{"compound": "cleavage of the Al–N bond by aqueous HF2⁻ in the Al(NH2)2(NH3)-NHAl(NH2)2(NH3) cluster model of AlN", "system": "pathway with the entering group first bound to the metal, at 1 M etchant with 3 more explicit waters", "method": "LC-ωPBE-D3(BJ)/SMD//B3LYP-D4", "remark": "this method missed its lab check; includes the metal's uptake of water; the metal may hold too few waters; forms with a further bridge, which can be much lower, were left out", "Gibbs energy of the reactant complex relative to the separated reactants (25 °C) [kJ/mol]": -206.7, "Gibbs energy of the first transition state relative to the separated reactants (Al-F forms, 25 °C) [kJ/mol]": -173.4, "Gibbs energy of the intermediate relative to the separated reactants (with the bond whole and a new group other than water on the metal, 25 °C) [kJ/mol]": -209.0, "Gibbs energy of the second transition state relative to the separated reactants (Al-N breaks, 25 °C) [kJ/mol]": -160.8, "Gibbs energy of the product complex relative to the separated reactants (25 °C) [kJ/mol]": -224.4}
{"compound": "single interstitial Ru atom in a-GeO2", "system": "defect charge 0, ensemble average over cells", "method": "PBEsol on r²SCAN geometries", "remark": "not checked against measurements; a learned potential made the glass; an electronic state is unsure; a lower path may be missing", "barrier to migrate 10 Å from its lowest site [eV]": 2.75}
{"compound": "the reaction SiCl4* → SiCl3* + Cl* on Co/Si-terminated CoSi(100) precovered with 0.6 iPr-dad per nm²", "system": "1.56 nm² cell, iPr-dad: 1,4-diisopropyl-1,4-diazabutadiene", "method": "harmonic transition-state theory on rev-vdW-DF2", "remark": "this method missed its lab check on clean surfaces' barriers; any barrier to entering the layer is left out; DFT didn't follow the whole path; may be too fast, as any rise to the separated fragments isn't counted", "log10 of the reaction probability per collision from the gas (300 °C, if the layer doesn't block it)": -0.4}
{"compound": "diamond-cubic Ge", "space_group": "Fd-3m", "system": "Bi–S defect pair (Bi(Ge)–S(Ge)), μ_tot(q = +1) = 0 μB, μ_tot(q = 0) = 1 μB", "method": "HSE06 hybrid DFT", "remark": "it has rearranged away from the named sites; one charge is never the lowest (negative U); such energies were too low in their lab check", "vertical photoionization energy (electron release from charge 0) [eV]": 0.41, "vertical emission energy if radiative (hole capture at charge 0) [eV]": 0.39}
{"compound": "clean m-ZrO2(-111)", "system": "surface Zr atom (bonded to 6 O, and to Cl of the adsorbate; 1.4 Å below the adsorbate-free surface's top heavy atom; one of 3 alike) beside intact adsorbed Si2Cl6, adsorbed at an areal density of 0.75/nm²", "method": "r²SCAN ΔSCF on r²SCAN+rVV10 geometries", "remark": "its lab check passed, but had no case like this; its calibration, in a metal, may not carry over; at best metastable, as a reacted form is lower; less sure for a transition metal in a compound", "core-level Zr 3d5/2 binding energy (from the vacuum level of the adsorbate-free surface, calibrated to one measured line) [eV]": 186.80}
{"compound": "coherently strained Si0.5Ge0.5 on (001) silicon", "system": "Ge atom (bonded to 4 Si at 2.39 to 2.40 Å; 3.8 Å from the defect's centre; 0.7 Å into the Si0.5Ge0.5 from the interface) at a Si vacancy (charge -1; spin moment 1 μB; 3.5 Å into the Si0.5Ge0.5 from the interface) in a stack", "method": "PBEsol ΔSCF on HSE06 geometries", "remark": "atoms' shifts narrowly missed their lab check; one small model of the interface", "initial-state part of the Ge 2p shift (relative to the same atom without the defect) [eV]": -0.31, "final-state (screening) part of the Ge 2p shift (relative to the same atom without the defect) [eV]": -0.05}
{"compound": "aqueous cleavage of the Zn-O bond of Zn(OH)(H2O)2-OZn(OH)(H2O)2 (a cluster model of an oxide of In, Ga, Zn or Sn, such as IGZO or ITO) by oxalic acid", "system": "pathway with the entering group first bound to the metal, at 1 M etchant with 3 more explicit waters", "method": "ωB97M-V/SMD//B3LYP-D4", "remark": "this method missed its lab check; the metal has fewer neighbors than in many solids, so may react far more easily than its film; the metal may hold too few waters; ωB97M-V's barriers on metals are below measured ones; forms with a further bridge, which can be much lower, were left out", "Gibbs energy barrier at 25 °C (largest rise from the reactants or any minimum reached first) [kJ/mol]": 38.2, "log10 of the Eyring rate per bond in s⁻¹ (25 °C, 1 mol/L of etchant)": 6.1}
{"compound": "baddeleyite-type HfO2", "system": "C–Sc defect pair (C(O)–Sc(Hf)), charge 0, at a 3-fold site of O, C1 symmetry, atom: the defect's C, with 1 O, 2 Hf and 1 Sc as neighbours", "method": "r2SCAN meta-GGA", "on-site force constant (stiffest axis, with all other atoms held) [eV/Å²]": 33.4, "on-site force constant (middle axis, with all other atoms held) [eV/Å²]": 9.30, "on-site force constant (softest axis, with all other atoms held) [eV/Å²]": 8.15}
{"compound": "layered hexagonal GaN co-doped with 8.33 cat% Zn and 8.33 cat% Si, held flat", "system": "epitaxially strained to the (0001) plane of the wurtzite phase at -2% biaxial strain, single Ga40Zn4Si4N48 SQS", "method": "GGA-PBEsol", "remark": "not checked against measurements", "energy relative to the wurtzite film [meV per formula unit]": 614.4}
{"compound": "c-Si", "system": "In–Se defect pair (In(Si)–Se(Si)), μ_tot(q = +1) = 0 μB, μ_tot(q = 0) = 1 μB", "method": "r2SCAN meta-GGA", "remark": "such barriers missed their lab check, and real ones can be far lower", "Marcus capture barrier (electron capture at charge +1) [eV]": 0.09, "classical capture barrier from the configuration-coordinate curves (hole capture at charge 0) [eV]": 1.79, "Marcus capture barrier (hole capture at charge 0) [eV]": 1.94}
{"compound": "aqueous conversion of [Sc(HSO4)(H2O)6]²⁺ (capped octahedral, singlet, ligand bound by 1 sulfuryl O, protonated at sulfuryl O) to [Sc(HSO4)(H2O)7]²⁺ (dodecahedral, singlet, ligand bound by 1 sulfuryl O, protonated at sulfuryl O)", "system": "balanced by liquid water; ligand, in any protonation state: sulfate", "method": "LC-ωPBE-D3(BJ)/SMD//B3LYP-D4 with no outer waters", "remark": "not checked against measurements", "standard Gibbs energy change at 25 °C [kJ/mol]": 9.8}
{"compound": "reaction Zr(CH3O)(MeCp)2(CH3)* → Zr(CH3O)(MeCp)(CH3)* + (MeCp)* on Al-terminated D023-ZrAl3(110)", "method": "optB88-vdW//rev-vdW-DF2", "remark": "this method puts whole depositions too far uphill", "reaction energy (each species adsorbed separately) [eV]": -0.57}
{"compound": "(101) surface of α-cristobalite SiO2 with 4.9 Q³ silanols/nm²", "system": "band of the symmetric Ga-C stretch of CH3 bonded to Ga (mixed with the Ga-O stretch of O bonded to Ga and Si; motion of the slab's own bonds; 2 modes per cell) at the reacting site after the step O-SiMe3* + GaMe3 → O-GaMe2* + SiMe4 (earlier: SiMe3(NMe2) binds at O-H and loses NMe2 as HNMe2), lateral cell size 1.6 nm²", "method": "rev-vdW-DF2", "remark": "such values missed their lab check in r2SCAN+rVV10; the product may have lower forms; less sure, as it couples to atoms that were held", "harmonic wavenumber (intensity-weighted mean) [cm-1]": 545}
{"compound": "CuAlP2Se6 (monolayer, CuInP2S6-type)", "system": "relaxed from a polar start, dipole pointing up", "method": "HSE06 on r²SCAN+rVV10 geometries", "remark": "not checked against measurements; another form is lower than the polar one", "out-of-plane 2D polarization (positive upward) [pC/m]": 4.66, "electrostatic potential step (vacuum above minus below) [V]": 0.527}
{"compound": "anatase TiO2:Hf (I41/amd) with Hf_Ti on 3.12% of Ti sites, 9.1×10²⁰ cm⁻³", "system": "neutral dopants arranged periodically, fixed undoped r2SCAN cell, without spin-orbit interaction", "method": "TASK on r²SCAN geometries", "remark": "not checked against measurements", "calculated band gap of the undoped host [eV]": 2.990, "calculated gap between the doped cell's filled and empty bands (at the sampled k-points) [eV]": 3.022}
{"compound": "reaction Pt(Cp)* → Pt(cyclo[CCHCHCHCH])* + H* on Pt(111)", "method": "optB88-vdW//rev-vdW-DF2", "remark": "the same calculation in rev-vdW-DF2 missed its lab check; the barrier may be too low, as DFT didn't follow the whole path", "activation barrier from the adsorbed reactant [eV]": 0.77}
{"compound": "gas-phase reaction CoCp2 + SiCl(OSiH3)3 → CoCpCl + Si(OSiH3)3(cyclo[CHCHCHCHCH])", "system": "second reactant: a molecular model of a chloride; surface modeled: silica", "method": "PBE0-D3(BJ)//ωB97X-D3(BJ)", "remark": "not checked against measurements", "reaction enthalpy at 298 K [kJ/mol]": 58.3}
{"compound": "w-AlN", "system": "Sc–H defect pair (Sc(Al)–H(i)), charge +1, atom: Al with 4 N at 1.85 to 1.96 Å, 2.0 Å from the defect", "method": "r2SCAN meta-GGA", "Bader charge of Al (ground state) [e]": 2.39, "change in the Bader charge of Al (from the perfect crystal) [e]": -0.01}
{"compound": "diffusion of the pair of substitutional Ti and a vacancy on Si sites along the coincidence interface of tetragonal MoSi2(110) with Ti-terminated TiN(111)", "system": "4:9 supercell match, relative rotation 0.1°, with the strain (0.9% and 0.6%) applied to TiN", "method": "r2SCAN meta-GGA", "remark": "this method missed its lab check; an idealized interface", "migration barrier (along [-111]) [eV]": 2.21, "migration barrier (in the plane, perpendicular to [-111]) [eV]": 2.21, "migration barrier in the easiest direction minus the bulk's [eV]": 1.10, "migration barrier in the easiest direction minus the bulk's, plus the segregation energy [eV]": 0.25}
{"compound": "InGaZnO4 (indium gallium zinc oxide)", "space_group": "P2/m", "system": "missing O atom (V(O)), Ga and Zn ordered in rows, charge +1, spin 1/2, on the O site with 3 In and 1 Zn at a mean 2.12 Å, about Cs symmetry, nucleus: In with 5 O at 2.12 to 2.22 Å, 3.42 Å from the atom with the most spin, mean of 2 alike", "method": "HSE06 hybrid DFT", "remark": "this charge is never the stable one", "quadrupole coupling eQVzz/h of ¹¹⁵In [MHz]": 222, "field-gradient asymmetry η": 0.73, "net spin on the atom (in its Voronoi cell) [electrons]": 0.129, "net s spin on the atom (in its PAW sphere) [electrons]": 0.029, "net p spin on the atom (in its PAW sphere) [electrons]": 0.017, "net d spin on the atom (in its PAW sphere) [electrons]": 0.007}
{"compound": "HCl adsorbate on delta-Ni2Si(100) indexed with b < a < c, Ni termination, precovered with PF3 at 2.9 nm⁻²", "system": "simulation cell of 1.05 nm² in the surface plane", "method": "rev-vdW-DF2", "remark": "this method missed its lab check on clean surfaces", "adsorption energy (negative if bound) [eV]": -0.51}
{"compound": "NiSi2 (nickel silicide)", "space_group": "Fm-3m", "system": "Ru dissolved, chemical potentials bounded by the elemental phases or spontaneous vacancy formation, competing compounds not considered", "method": "PBEsol on r²SCAN geometries", "remark": "not checked against measurements", "equilibrium activation energy of diffusion as an interstitial, from its most stable site (Ni-rich) [eV]": 4.44, "equilibrium activation energy of diffusion as an interstitial, from its most stable site (Si-rich) [eV]": 5.60}
{"compound": "zinc-blende GaP", "space_group": "F-43m", "system": "Ni on Ga's site, net spin 3 μB at charge 0 and 2 μB at charge -1", "method": "r2SCAN meta-GGA", "remark": "such values missed their lab check", "relaxation energy (charge 0, from the geometry of charge -1) [eV]": 0.14, "Huang Rhys factor (charge 0, from the geometry of charge -1)": 7.2, "effective phonon energy (charge 0, along the 0/-1 configuration coordinate) [meV]": 18, "relaxation energy (charge -1, from the geometry of charge 0) [eV]": 0.15, "Huang Rhys factor (charge -1, from the geometry of charge 0)": 7.4, "effective phonon energy (charge -1, along the 0/-1 configuration coordinate) [meV]": 19}
{"compound": "amorphous indium zinc oxide with an atomic In:Zn ratio of 2:1", "system": "In atom (bonded to 6 O at 2.14 to 2.28 Å) (the higher in coupling of 2 such), non-defective cell, melt-quench realization 6", "method": "r²SCAN with semicore states", "remark": "such values missed their lab check, which had only other elements; a learned potential made the glass", "quadrupole coupling C_Q of ¹¹⁵In [MHz]": 202}
{"compound": "Ru", "space_group": "P63/mmc", "system": "randomly placed Ti atoms on Ru sites, 3.1 per 100 lattice sites, atoms at rest, averaged over directions", "method": "PBEsol + Kubo-Greenwood", "residual resistivity [μΩ cm]": 11.2, "residual resistivity per defect concentration [μΩ cm per % of sites]": 3.6}
{"compound": "α-Al2O3", "space_group": "R-3c", "system": "Hf on Al's site next to interstitial H, net spin 1 μB at charge +1 and 0 μB at charge 0", "method": "HISS", "remark": "one charge is never the lowest (negative U); this method missed its lab check", "transition level above valence band (+1/0) [eV]": 3.75, "transition level below conduction band (+1/0) [eV]": 5.69}
{"compound": "bare (111) facet of bixbyite-structured In2O3", "system": "ligand transfer O* + SOF2 → O-SOF* + F*, which hands F to a top In atom (originally bonded to 5 O), lateral cell area of 1.78 nm²", "method": "transition-state theory on r²SCAN+rVV10", "remark": "not checked against measurements; a higher saddle may lie on the way", "log10 of the rate of crossing the barrier in s⁻¹ (from the gas at 1 Torr, per free site, 250 °C)": 1.6, "log10 of the rate of crossing the barrier in s⁻¹ (from the gas at 1 Torr, per free site, 350 °C)": 1.5}
{"compound": "aqueous-phase [CrO2(C2O4)(H2O)2]", "system": "octahedral, singlet, ligand bound by 2 carboxyl O; ligand, in any protonation state: oxalate", "method": "ωB97M-V/SMD//B3LYP-D4 with 12 explicit outer waters", "remark": "a species may have a lower form", "total intrinsic atomic orbital charge on the outer waters [e]": 0.25}
{"compound": "gaseous Hf(OiPr)2", "system": "name: diisopropoxohafnium", "method": "binary-encounter-Bethe (BEB) theory on G0W0 levels//ωB97X-D3(BJ)", "remark": "not checked against measurements", "peak total electron-impact ionization cross section [Å²]": 26.8, "electron energy at the peak of the ionization cross section [eV]": 72}
{"compound": "ScAl intermetallic", "space_group": "Pm-3m", "system": "interstitial S atom (S(i)), p(H2S) = p(H2) = 1 bar, assuming no compound formation", "method": "r²SCAN+rVV10 on rescaled r²SCAN geometries", "remark": "not checked against measurements; beyond the dilute limit, so only a formal value", "log10 of the solubility in S atoms per host atom (100 °C)": 3.2, "log10 of the solubility in S atoms per host atom (400 °C)": 0.6, "log10 of the solubility in S atoms per host atom (800 °C)": -0.5}
{"compound": "polar orthorhombic (Pca21) HfO2 with Sr on 6.25% of the cation sites and compensating vacancies on 3.12% of the O sites", "system": "(111) film at -2% biaxial strain, one quasi-random Hf30Sr2O62 cell, uniform polarization reversal with oxygen crossing the cation planes, through Pbcm", "method": "r2SCAN meta-GGA", "remark": "not checked against measurements", "switching barrier [meV per formula unit]": 140.5, "energy of the reversed state relative to the start, with the dopants left in place [meV per formula unit]": 1.3, "spontaneous polarization (half the charge switched along c) [μC/cm²]": 63.9}
{"compound": "TiSi2O6 in the amorphous state", "system": "one Xe atom, at one cell's bottleneck, in a ring of 4 Ti, 4 Si and 8 O atoms, centred 1.75 Å from the nearest atom of the undisturbed glass, closest contact Xe to O 2.91 Å", "method": "r²SCAN+rVV10", "remark": "not checked against measurements; a learned potential made the glass; bonds of the glass change", "barrier to permeation (highest point of the easiest path through the glass, relative to the free gas) [eV]": 2.71, "barrier to diffusion (highest point of the easiest path through the glass, relative to the lowest site) [eV]": 2.96, "zero-point correction to the barrier to permeation [eV]": 0.02}